Simulation summary

bare NiAl(110), O atom (bonded to C and Si, and to Al of the surface; O-C 1.44 Å, O-Si 1.95 Å, O-surface Al 1.85 Å; one of 2 alike) of intact adsorbed Si(OEt)4, coverage 1.08 per nm² by RPBE ΔSCF on r2SCAN+rVV10 geometries (remark: its lab check passed, but had no case like this; partly dissociated, with a bond stretched by over 18%) -> EB(O 1s) (EF = 0, calibrated to one experimental line) 531.68 eV
gaseous Si(CF3)⁺, singlet, rearranged, cation of: (trifluoromethyl)silicon by ωB97X-D3(BJ) -> Hirshfeld partial charge on silicon 0.70 e
CdF₂(111) slab, reaction Cd(hfac)2* → Cd vacancy + Cd(hfac)2(g) at a top Cd atom (originally bonded to 7 F), in-plane supercell area: 1.50 nm2 by rev-vdW-DF2//r2SCAN+rVV10 (remark: not checked against measurements) -> energy required for desorption of the etch product 2.77 eV
NiCl2(10-14), reaction Ni(dmae)* + Cl* → Ni vacancy + NiCl(dmae)(g) (dmae = 2-dimethylaminoethoxide) at a top Ni atom (originally bonded to 5 Cl), 1.44 nm² cell by ωB97M-V//r2SCAN+rVV10 (remark: not checked against measurements) -> energy required for desorption of the etch product 3.99 eV
glassy AlOF, reaction Al* + 3 F* + 3 C2H6(g) → Al vacancy + Al(C2H5)3(g) + 3 HF(g) at a top Al atom (originally bonded to 4 F and 2 O), reconstructed surface, 1.39 nm² cell by HSE06-D3(BJ)//r2SCAN+rVV10 (remark: r2SCAN+rVV10 missed its lab check on which materials etch; one site of one small amorphous model) -> energy change of the overall reaction per etched atom 11.15 eV
O-site N in amorphous In-Ga mixed oxide ([In]:[Ga] = 1:5), 3-fold O site, pre-defect bonds to Ga of 1.85/1.90/1.91 Å by HSE (remark: a learned potential made the glass; not checked against measurements, and a related check on crystals missed; a single hole may be bound too weakly; one site in one model) -> trap depth Ec − Et (+/0) 1.35 eV, trap depth Ec − Et (0/-) 1.89 eV, trap level Et − Ev (+/0) 1.91 eV, trap level Et − Ev (0/-) 1.37 eV
a-GaZnO (Ga:Zn = 1:1), O atom (bonded to 2 Ga and 1 Zn at 1.83 to 1.98 Å) (the lower in coupling of 2 such), quenched sample no. 1, free of defects by HSE06 on r2SCAN geometries (remark: such values missed their lab check; a learned potential made the glass) -> ¹⁷O quadrupole coupling constant (C_Q) 4.71 MHz
third transition state for Si–N bond cleavage by aqueous HF₂⁻ in the silicon nitride cluster model SiF₃-N(SiH₃)₂, 3 further explicit waters, etchant at 1 mol/L, associative path; at this point: 2 H transfers by ωB97M-V/SMD//B3LYP-D4 -> bond order (Wiberg) of the Si–N linkage to the departing fragment 0.53, intrinsic atomic orbital partial charge on the central silicon atom 1.95 e, IAO charge on the leaving N -1.29 e
fluorine replacing one silicon atom 4.5 Å beneath the tetragonal MoSi₂(110) surface terminated by molybdenum and silicon by RPBE on rescaled rev-vdW-DF2 geometries (remark: the same calculation in rev-vdW-DF2 missed its lab check on pure metals) -> substitution energy of F for Si (F referenced to gas-phase HF minus ½ H₂, Si to solid Si) 3.70 eV
reaction Ta(N(CH3)2)2(NH2)* → Ta(HN(CH3)2)(N(CH3)2)(NH)* on N-terminated ε-TaN(10-11) by harmonic transition-state theory on RPBE//rev-vdW-DF2 -> log10 k_fwd (s⁻¹) at 200 °C 0.9, log10 k_fwd (s⁻¹) at 300 °C 3.0, log10 k_fwd (s⁻¹) at 400 °C 4.4, common logarithm of the rate constant of the back reaction in s⁻¹ at 300 °C 4.6
one titanium atom on an unsupported, defect-free monolayer of 1H-MoSe₂, at the site with the largest binding energy by r2SCAN+rVV10 (remark: a lower state that displaces an atom of the sheet isn't counted) -> vertical distance from the sheet midplane 0.00 Å, Ti Bader charge 1.30 e, Hirshfeld spin population of Ti, N↑ − N↓ 0.00 μ_B, total magnetization 0 μ_B, shortest titanium–molybdenum distance 2.37 Å, shortest titanium–selenium distance 2.54 Å
amorphous Al₂O₃ film surface with an areal OH density of 7.2/nm², MoCl5 adsorbed on a full inhibitor layer of ethanol (bound by EtOH + OH* → C2H5O* + H2O; 5.4 per nm²), less one molecule per cell,, cell footprint 1.11 nm², gas pressure set to 10 Pa by transition-state theory on r2SCAN+rVV10 (remark: not checked against measurements; one patch of a glass that a learned potential made; the slab has a lower form; with estimated vibrations) -> log₁₀ of the equilibrium fractional surface coverage of the undissociated molecule at 400 °C, reactions excluded -9.0
alpha-quartz SiO₂, point defect Naᵢ, M_tot = 0 μ_B at q = +1, M_tot = 1 μ_B at q = 0 by r²SCAN (remark: one charge is never the lowest (negative U); from an extrapolated curve; such values missed their lab check) -> reorganization energy in charge state 0, from the optimized geometry of charge state +1 3.18 eV
Zn in P63/mmc, slip by 1/3[2-1-10] on (0001) by r²SCAN (remark: not checked against measurements) -> unstable stacking-fault energy, relaxed only along the normal 274 mJ/m², u_max/u_slip on the γ-line, with relaxation only perpendicular to the slip plane 0.5, maximum restoring stress, relaxation along the plane normal only 3.89 GPa
amorphous In-Zn oxide (In:Zn = 1:1), In atom (bonded to 5 O; to 6 O without the defect; 2.61 Å from the defect) at an O vacancy (charge 0; the missing O was bonded to 2 In and 3 Zn; nearest metals Zn at 1.7 Å, In at 2.0 Å, Zn at 2.2 Å, Zn at 2.6 Å and In at 2.6 Å) by HSE06 on r2SCAN geometries (remark: such values missed their lab check, which had only other elements; a learned potential made the glass) -> ¹¹⁵In quadrupole coupling C_Q (eQV_zz/h) 154 MHz
LaF₅(OH)³⁻ (aq), singlet octahedral complex by ωB97M-V/SMD//B3LYP-D4 with no outer waters -> smallest WBI between La and a bonded F atom 0.41, largest Wiberg index of any bond between lanthanum and fluorine 0.42, Wiberg index for the lanthanum–hydroxide bond 0.54
gas-phase dissociative ionization e⁻ + SiMe3(SMe) → SiMe3 + SMe⁺ + 2 e⁻ by PBE0-D3(BJ)//ωB97X-D3(BJ) (remark: not checked against measurements) -> thermochemical threshold at 0 K 12.85 eV
Sn-doped InGaZnO₄ (R3m, 11.1% of Zn sites substituted, 1.4×10²¹ cm⁻³), crystalline, separate Ga and Zn layers, periodic dopants (q = 0), undoped r2SCAN cell, w/o SOC by r²SCAN (remark: not checked against measurements; its carriers just fill a band of the ordered array, and might be free in a random alloy) -> ΔEC on doping, lowest sublevel of the split edge -0.320 eV, Bloch spectral weight of the lowest-lying level of the split CB edge 90 %, doping-induced shift of the second-lowest level of the split conduction band edge 1.676 eV, spectral weight of the second-lowest sublevel of the split CBM 9 %
gaseous Ru(Me-amd)(CO)⁺, triplet, cation of: carbonyl(N,N'-dimethylacetamidinato)ruthenium by ωB97X-D3(BJ) -> Hirshfeld partial charge on ruthenium 0.61 e, Hirshfeld charge on the N,N'-dimethylacetamidinato ligand 0.33 e, Hirshfeld charge on the CO ligand 0.06 e, Hirshfeld spin population ρ_spin(Ru) 1.64, Hirshfeld spin population on the N,N'-dimethylacetamidinato ligand 0.38, Hirshfeld ρs(CO ligand) -0.01
[Fe(C₃H₄N₂)(H₂O)₅]³⁺ in aqueous solution, octahedral, sextet, ligand bound by 1 ring N, protonated at ring N; ligand, in any protonation state: pyrazole by ωB97M-V/SMD//B3LYP-D4 with no outer waters -> IAO charge on Fe 1.99 e, intrinsic atomic orbital charge on the pyrazole ligand 0.24 e, average H2O ligand charge (IAO) 0.15 e, highest IAO charge on any H atom 0.459 e, spin population ρs(Fe) 4.39
MoF₂* → MoF* + F* on the Si-terminated Mo₃Si(110) surface by rev-vdW-DF2 (remark: this method puts whole depositions too far uphill) -> energy change of the surface reaction, each species adsorbed on its own -0.50 eV
adsorbed BF on W(110) by rev-vdW-DF2 -> d_min(B–W), adsorbate B to surface W 2.24 Å, B-F bond length of the adsorbed species 1.34 Å
atomic Ti adsorbed on Al-terminated γ-TiAl(110) by RPBE//rev-vdW-DF2 (remark: the same calculation in rev-vdW-DF2 missed its lab check) -> E_form relative to bulk Ti 0.46 eV
graphite(0001) surface, one impact of a neutral 36 eV Ar atom, incident along the normal, aimed at a point 0.1 Å from the highest C atom, on a line that passes 0.10 Å from C at the top and 1.36 Å from C at the top, slab at 0 K by r2SCAN molecular dynamics (remark: not checked against measurements; one trajectory, not a mean) -> number of substrate bonds left broken 0.00
amorphous In-Ga-Zn-O (In:Ga:Zn = 2:1:3), O atom (bonded to 2 In, 1 Ga and 1 Zn; 3.57 Å from the defect) at interstitial H (charge +1; as a hydroxyl; nearest metals Ga at 2.4 Å, In at 2.6 Å, In at 2.7 Å, In at 2.8 Å and In at 3.1 Å) by r²SCAN (remark: not checked against measurements; a learned potential made the glass; without the cell's charged background, about 0.2 eV higher per unit of positive charge; with the core hole its sign may differ) -> initial-state chemical shift of the O 1s binding energy from its mean in the defect-free film -0.17 eV, initial-state chemical shift of the O 1s XPS binding energy from the same atom's defect-free value 0.01 eV
borosilicate glass with four B to 15 Si (modelled as Si30B8O72), reaction Si-O + H2O → Si-OH + H-O of one molecule with one Si-O bond, at one 1.62 Å bond picked as typical, with the attacked Si bonded to 4 O, and the leaving O to 2 Si at an angle of 136° to the bond, in the product by r2SCAN+rVV10 (remark: the glass is a bond-switching model) -> net Bader charge of the silicon atom under attack 3.27 e, partial charge (Bader) on the leaving O -1.46 e, atoms-in-molecules (AIM) net charge of the molecule's oxygen -1.45 e, partial charge (Bader) on the transferred H 0.65 e
(314̄0) 180° domain wall in wurtzite AlP, IDB*-type boundary kinked every 3½ cells, advancing by displacement of its kinks, biaxially strained by -3% in the plane normal to the polar axis by LDA on r2SCAN+rVV10 geometries (remark: not checked against measurements) -> domain wall formation energy (DWE) 283.6 mJ/m², Peierls barrier of the domain wall per unit area 137.5 mJ/m²
WF₆ on clean GaN(101̄0), molecular adsorption, coverage 1.01 nm⁻² by r2SCAN+rVV10 (remark: partly dissociated, with a bond stretched by over 18%) -> adsorbate net charge from Bader analysis -0.59 e, VL shift upon adsorption 0.93 eV
second intermediate in Ti–O bond cleavage of Ti(OH)₃-OTi(OH)₃ (TiO₂ cluster model) by NH₃ in water, 3 further explicit waters, etchant at 1 mol/L, a path on which the metal first binds the new group; at this point: with the bond whole and a new group other than water on the metal by B3LYP-D4/C-PCM -> r(Ti–O_leaving) 2.039 Å, Ti–N bond distance (new bond) 2.215 Å, angle between the newly bound group and the leaving group at the reaction center 173 deg
ZrO₂ glass, reaction Zr-O + H2O → Zr-OH + H-O of one molecule with one Zr-O bond, at a typical 2.05 Å bond making Zr–O–Zr angles of 98° and 140°, target Zr bonded to 7 O, leaving O to 3 Zr by r2SCAN+rVV10 (remark: a learned potential made the glass; other bonds change too; the attacked bond doesn't fully break) -> zero-point vibrational energy (ZPVE) correction to the saddle-point energy relative to the free molecule and the gas-free glass 0.05 eV, ZPE correction to ΔE_rxn (relative to the separated gas molecule and glass) 0.15 eV
the gas-phase reaction Al(C2H5)2(MeCp) → Al(C2H5)(MeCp) + C2H5 by a collision-limit estimate on CCSD(T)//PBE0-D3(BJ) with Lindemann falloff (remark: not checked against measurements) -> upper-limit log10 k (k in s⁻¹) at 300 °C with 100 Pa of N₂ as bath gas -6.9
an isolated pair of neutral Sc and Kr atoms, lowest electronic state found by scalar-relativistic r2SCAN -> ε_HOMO(R = 0.25 Å) -1.59 eV, ε_HOMO(R = 0.3 Å) -2.33 eV, ε_HOMO(R = 0.35 Å) -2.58 eV, ε_HOMO(R = 0.4 Å) -3.13 eV, ε_HOMO(R = 0.45 Å) -3.06 eV, ε_HOMO(R = 0.5 Å) -2.97 eV